DFT-r2SCAN predicts that Rh3ZnB (P63/mmc) has a formation energy per atom of -0.3 eV per atom.